First-principles data

Compound & Symmetry & Theory & Volume per atom [Å³ per atom] \\
\hline
Ta3Nb2B6 (tantalum niobium boride) & Cmmm, #65 & r2SCAN meta-GGA & 11 \\